Calculated properties

We ran HSE06 on SrSiTeO6 (space group P312) and found that its calculated least direct gap is 5.60 eV.
When tetragonal Hg2Cd3SeS4(101) (space group I-4m2) is calculated with r2SCAN, the surface energy is 0.41 J/m².
When tetragonal CaFe2As2 (Ca122) (space group I4/mmm) is calculated with r2SCAN, the largest atomic moment is 2.80 μB, the magnetisation is 0.00 T, the size of the spin polarisation at Fermi level is 0.00 % and the lead of parallel spins over the best other order is -141 meV per magnetic atom. In the lab, it shows an ordered moment of 0.8 μB (for Fe).
When monoclinic Ag2HgSnTe3S (space group Cm) is calculated with G0W0 with spin-orbit coupling, the calculated band gap is 0.29 eV.